With DFT (PBEsol), we obtain for ZrTi2C3 (space group I4/mmm) a DOS near EF (about ±0.2 eV) of 0.142 states/eV per atom, a direction-averaged ωp of 2.836 eV, a basal-plane Drude plasma energy ħω_p of 2.778 eV, a Drude plasma frequency for light polarized along c of 2.949 eV, an orientationally averaged ρλ figure of merit of 33.20 10⁻¹⁶ Ω m² and a product of resistivity and electron mean free path in the ab plane of 34.08 10⁻¹⁶ Ω m². Calculations on B20 NiSi (space group P213) (+2% uniaxial strain along [001]) with DFT (PBEsol) yield a calculated bandgap of 0.00 eV. Experimentally, unstrained NiSi (Pnma) has a band gap of 0 eV (metallic, no gap).